Simulation summary

According to HSE06, trigonal NaIrTe2 (No. 164) has a K0 of 52 GPa.